{"compound": "α-GaN", "system": "Mn substituting for Ga next to Zn substituting for Ga, charge 0, spin 3/2, about Cs symmetry, nucleus: Ga with 4 N at 1.94 to 1.98 Å, 3.18 Å from the atom with the most spin, mean of 2 alike", "method": "PBEsol on HSE06 geometries", "⁶⁹Ga quadrupole coupling constant [MHz]": 8.12, "net unpaired spin inside the atomic Voronoi polyhedron [electrons]": 0.008}